First-principles data

K4PaPu3Te8 (R-3m) by r2SCAN+rVV10 -> plasma frequency 0.24 eV, rms Fermi velocity 0.29 ×10⁵ m/s, resistivity times mean free path 328 ×10⁻¹⁶ Ω m², lowest plasma frequency 0.08 eV, highest plasma frequency 0.29 eV, resistivity times mean free path along best axis 233 ×10⁻¹⁶ Ω m²
tetragonal CaLaSn (#129) by DFT-r2SCAN -> nearest neighbours (Ca–Sn) 3.30 Å, nearest neighbours (La–Sn) 3.33 Å
hexagonal Al$_{3}$CoNiRhZr$_{3}$ (#174) by DFT-r2SCAN -> field gradient Vzz (Zr) 4.76 ×10²¹ V/m², field gradient's asymmetry (Zr) 0.50, quadrupole coupling size (Zr) 20.3 MHz, highest NQR line (Zr) 5.82 MHz, field gradient Vzz (Co) 9.63 ×10²¹ V/m², field gradient's asymmetry (Co) 0.00
orthorhombic Cu$_{3}$Ga$_{8}$Ni$_{2}$ (#65) by DFT-r2SCAN -> absorption of a small sphere in water (400 to 700 nm) 13 μm²/μm³, absorption of a small sphere in water (700 to 1350 nm) 5.0 μm²/μm³
monoclinic HfN$_{5}$Ti$_{5}$ (#12) by DFT-r2SCAN -> mean Bader basin volume (Hf) 10.0 Å³, mean Bader basin volume (Ti) 10.1 Å³, mean Bader basin volume (N) 11.6 Å³
trigonal O$_{6}$SbYZr (#163) by DFT-HSE06 -> theoretical least direct gap 5.45 eV, theoretical band gap with spin-orbit coupling 5.45 eV, theoretical least direct gap with spin-orbit coupling 5.45 eV
orthorhombic SSe (#19) by r2SCAN+rVV10 -> mean electron mass 1.00 electron masses
monoclinic NiPt$_{2}$Sn$_{4}$ (#12) by DFT-r2SCAN -> states at Fermi level with spin-orbit coupling 0.44 per eV per atom
tetragonal F$_{8}$KTc (#129) by r2SCAN shifted to the HSE06 gap -> refractive index at 589 nm (across c) 1.92, refractive index at 589 nm (along c) 1.87
AsCNb$_{2}$ MAX phase by DFT-r2SCAN -> electrons per atom (filled shells, Nb 4d) 4.1, band centre from the Fermi level (filled shells, Nb 4d) -3.76 eV, electrons per atom (filled shells, C 2p) 3.2, band centre from the Fermi level (filled shells, C 2p) -4.73 eV, electrons per atom (filled shells, As 4s) 1.5, band centre from the Fermi level (filled shells, As 4s) -11.98 eV
cubic CuMgPdPt (#216) by DFT-r2SCAN -> colour CIELAB (L*) 82, colour CIELAB (a*) 0.00, colour CIELAB (b*) 6, colour CIELAB (C*) 6
triclinic Cl$_{12}$ReTe$_{2}$ (#2) by r2SCAN+rVV10 -> net moment 0.00 μB per atom
orthorhombic BrO$_{2}$STl (#59) by r2SCAN+rVV10 -> hole mass (along a) 0.26 m_e, hole mass (along c) 1.5 m_e, hole mass (along b) 13 m_e
orthorhombic Ni$_{4}$ScSi$_{4}$Zr$_{2}$ (#71) by DFT-r2SCAN -> quadrupole coupling size (Zr) 19.3 MHz, highest NQR line (Zr) 5.21 MHz, field gradient Vzz (Ni) -1.95 ×10²¹ V/m², field gradient's asymmetry (Ni) 0.77, quadrupole coupling size (Ni) 7.64 MHz, highest NQR line (Ni) 4.19 MHz
orthorhombic AuLaS$_{2}$ (#57) by DFT-r2SCAN -> electrons per atom (filled shells, La 5d) 1.8, electrons per atom (filled shells, La 4f) 0.2, band centre from the valence band top (filled shells, La 4f) -1.69 eV, electrons per atom (filled shells, Au 5d) 9.5, band centre from the valence band top (filled shells, Au 5d) -3.68 eV, electrons per atom (filled shells, S 3p) 4.7
Ge2SiAs3 (C2/m) by r2SCAN+rVV10 -> energy of formation -0.07 eV per atom